{"compound": "α-cristobalite SiO2(101) with 4.9 single silanols per nm²", "system": "C atom (in C2H6Ga; bonded to 3 H and C) of the adsorbed product of the step O-GaEt2* → O-GaHEt* + CH2=CH2 (earlier: GaEt3 binds at O-H and loses Et as C2H6), coverage 0.61 per nm²", "method": "r2SCAN+rVV10", "remark": "the product may have lower forms", "interatomic distance between bonded C and H atoms [Å]": 1.09, "r(C-C) [Å]": 1.53, "vertical position with respect to the top non-H surface atom prior to adsorption [Å]": 1.6}
{"compound": "bare Au(111)", "system": "ordered monolayer of the carboxylic acid C13H23F3O2 (R-COOH → RCOO* + ½ H2, R = 12,12,12-trifluorododecyl), 3.43 molecules per nm², 1 per cell", "method": "rev-vdW-DF2", "remark": "without the herringbone reconstruction", "number of gauche defects in the chains [per cell]": 0, "average number of bonds between adsorbate and surface, N_b [per molecule]": 2, "average distance from the adsorbate's O to the surface Au atoms it is bonded to [Å]": 2.25}
{"compound": "Ni(Me-amd)2 adsorbed on Ni/Si-terminated NiSi(111) precovered with 7.8 Ni per nm²", "system": "1.54 nm² cell, Me-amd: N,N'-dimethylacetamidinate", "method": "optB88-vdW//rev-vdW-DF2", "remark": "the same calculation in rev-vdW-DF2 missed its lab check on clean surfaces; the surface itself rearranges", "adsorption energy, with more negative values meaning stronger binding [eV]": -4.95, "ΔE_ads relative to the clean surface (positive = weaker adsorption) [eV]": 0.01}
{"compound": "bare Ni(111) surface", "system": "ordered monolayer of the thiol C11H24OS (R-SH → RS* + ½ H2, R = 11-hydroxyundecyl), 3.85 × 10¹⁴ molecules/cm², 1 per cell", "method": "rev-vdW-DF2", "remark": "this kind of calculation missed its lab check", "SAM thickness (uncoated surface's top atom to molecules' top atom, H atoms excluded) [Å]": 11.1}
{"compound": "HfO₂ on InGaZn₄O₇ (both amorphous)", "system": "O atom (bonded to 1 H at 0.98 Å, 1 Ga at 1.87 Å, 1 Zn at 2.22 Å and 1 In at 2.30 Å; bonded to the added H; 2.3 Å into the amorphous InGaZn4O7 from the interface) at a Zn vacancy with added H (charge +2; spin moment 1 μB; 2.5 Å into the amorphous InGaZn4O7 from the interface) in a stack", "method": "HSE06 ΔSCF", "remark": "atoms' shifts narrowly missed their lab check; one small model of the interface; the mean of any spin-split line; includes a wider rearrangement of the stack; atoms move off their sites; the passivant doesn't stay bonded at the defect", "O 1s core-level shift with respect to the mean binding energy in the interior of a-InGaZn₄O₇ without the defect [eV]": 1.43}
{"compound": "reaction Ru(tmm)(CO)3* → Ru(CO)3* + tmm* on Al/Ru-terminated RuAl(110)", "system": "tmm: trimethylenemethane", "method": "harmonic transition-state theory on optB88-vdW//rev-vdW-DF2", "remark": "the same calculation in rev-vdW-DF2 missed its lab check on barriers; DFT didn't follow the whole path", "log10 k_b (s⁻¹ per site, unit coverages) at 300 °C": 2.4, "log₁₀ of the surface reaction probability per collision from the gas phase at 300 °C": 0.0}
{"compound": "amorphous Si₂N₂O terminated with 1.7 NH₂, 3.4 OH and 3.4 NH groups per nm²", "system": "etch step (*N)(*O)2Si(NH2) + HF(g) + H2O(g) → (*N)(*O)SiF(NH2) + *OH + H2O(g) (HF breaking the Si-O back bond, with H2O as the proton's relay), at the Si atom initially bonded to two O (1.63, 1.64 Å) and two N (1.71, 1.72 Å), 1.63 Å bond cleaved, 1.18 nm² surface cell", "method": "r2SCAN+rVV10", "remark": "one patch of a glass that a learned potential made; one site of one small amorphous model; the surface is metastable, as it has a lower form", "HOMO level of the slab before the etch step (E_vac = 0) [eV]": -5.58, "pre-reaction lowest unoccupied energy level of the slab with respect to vacuum [eV]": -1.15}
{"compound": "antipolar orthorhombic (Pbca) ZrO2 with Zn on 6.25% of the cation sites and W on 6.25% of the cation sites", "system": "stress-free, one quasi-random Zr28Zn2W2O64 cell", "method": "r2SCAN+rVV10", "remark": "not checked against measurements", "relative energy (polar Pca2_1 phase = 0) [meV per formula unit]": -6.1}
{"compound": "Mo(111) with subsurface interstitial H", "system": "weakest-bound of 8 H_ads per cell (15.5 nm⁻²) taken to its lowest-energy site with depth between 2.15 and 4.3 Å, the rest remaining H_ads", "method": "rev-vdW-DF2", "lowest of the three vibrational frequencies of H (host atoms fixed) [cm^-1]": 1038, "H local vibrational mode (LVM) frequency, middle of three, host frozen [cm^-1]": 1459, "vibrational wavenumber of H in the frozen host (highest of its three modes) [cm^-1]": 1511}
{"compound": "the gas-phase abstraction Ir(acac)(CO)2 + O → Ir(CH3C(O)CHC(CH2)O)(CO)2 + OH", "system": "acac: acetylacetonate", "method": "ωB97X-D3(BJ)", "transition-state entropy at 298 K and 1 bar relative to the separated reactants, triplet path, step 1 of 2 [J/(mol K)]": -111.8, "zero-point term in the enthalpy of activation of step 1 of 2 on the triplet pathway, referenced to separated reactants [kJ mol⁻¹]": -15.9}
{"compound": "gas-phase dissociative ionization e⁻ + CoFCl(tmeda) → CoCl(tmeda)⁺ + F + 2 e⁻", "system": "tmeda: tetramethylethylenediamine", "method": "r2SCAN-D4//ωB97X-D3(BJ)", "remark": "not checked against measurements", "0 K thermochemical threshold energy [eV]": 10.58}
{"compound": "amorphous Ga-Zn-O with Ga:Zn = 1:5", "system": "Zn atom (bonded to 4 O at 1.93 to 2.15 Å), defect-free, melt-quenched sample 4", "method": "LAK on r2SCAN geometries", "remark": "such values missed their lab check; a learned potential made the glass", "⁶⁷Zn NQCC (C_Q) [MHz]": -20.9}
{"compound": "non-crystalline ZnSnO₃", "system": "reaction Zn-O + H2O → Zn-OH + H-O of one molecule with one Zn-O bond, at one typical 2.06 Å bond of the attacked ZnO5 unit, leaving-group O attached to 2 Sn and 2 Zn, its other bonds at 104°, 109° and 110° to this one", "method": "transition-state theory on r2SCAN+rVV10", "remark": "not checked against measurements; a learned potential made the glass; other bonds change too; may be several orders of magnitude too high; the search is unsure in glasses with a metal; the highest of 2 saddles; the H passes by way of another atom; the energy may include a settling of the glass; a higher saddle may lie on the way; no tunnelling or back reaction", "reaction rate per bond at 25 °C in equilibrium with a gas reservoir at 1 bar (log10 of the value in s⁻¹)": -17.2}
{"compound": "monoclinic ZrO₂", "space_group": "P2₁/c", "system": "Be-on-Zr substitution (Be_Zr), charge -1, spin 1/2, about C1 symmetry, nucleus: Zr with 7 O at 2.04 to 2.27 Å, 2.27 Å from the atom with the most spin", "method": "HSE06", "remark": "this charge is never the stable one; the isotropic part is numerically unsure by about 3 MHz; the isotropic part lacks core polarization", "zirconium-91 principal hyperfine coupling (smallest in magnitude) [MHz]": 5.69, "zirconium-91 principal hyperfine coupling (intermediate in magnitude) [MHz]": 5.82, "⁹¹Zr principal hyperfine coupling constant of largest magnitude [MHz]": 7.32}
{"compound": "gaseous MoCl2Br2", "system": "name: dibromodichloromolybdenum", "method": "binary-encounter-Bethe (BEB) theory on G0W0 levels//ωB97X-D3(BJ)", "remark": "not checked against measurements", "ionization rate constant K_iz for Maxwellian electrons at T_e = 2 eV [m³/s]": 5.5e-16, "ionization rate constant K_iz for Maxwellian electrons at T_e = 3 eV [m³/s]": 4.7e-15, "ionization rate constant K_iz for Maxwellian electrons at T_e = 5 eV [m³/s]": 3.1e-14, "ionization rate constant K_iz for Maxwellian electrons at T_e = 10 eV [m³/s]": 1.5e-13}
{"compound": "reaction 5 Ti(N(CH3)2)2Cl2(g) + 11 Si2Cl6(g) → Ti5Si3(s) + 19 SiCl4(g) + 10 CH3NCH2(g) + 5 H2(g)", "method": "ωB97M-V with measured sublimation enthalpies and rev-vdW-DF2's formation energy of the solid", "remark": "this method missed its lab check", "reaction enthalpy ΔH at T = 298 K [eV]": 8.88}